Calculated properties

InAl3As4 (space group P-43m), Li on Al's site, an ordered alloy; HSE06 hybrid DFT; distance from the Li atom to its nearest neighbour, As (charge 0) 2.51 Å; displacement of the Li atom from the lattice site (charge 0) 0.01 Å; distance from the Li atom to its nearest neighbour, As (charge -1) 2.45 Å; displacement of the Li atom from the lattice site (charge -1) 0.07 Å; distance from the Li atom to its nearest neighbour, As (charge -2) 2.47 Å; displacement of the Li atom from the lattice site (charge -2) 0.01 Å